{"formula": "S substituting for Mo at the tetragonal MoSi₂(110)/N-terminated WC-type TaN(0001) coincidence interface", "case": "Γ = 1/0.71 atoms/nm², 4:9 interface supercell, twisted by 0.1°, TaN lattice strained 2.8% and 2.5%", "xc": "DFT-r2SCAN", "remark": "not checked against measurements; an idealized interface, with no sites tried inside the TaN; the fracture surfaces are metastable; the host has moments that may be an artifact", "free-surface segregation energy E_seg^FS (solute on the TaN fracture surface, referenced to a substitutional site in bulk MoSi₂, negative if bound) [eV]": -7.99}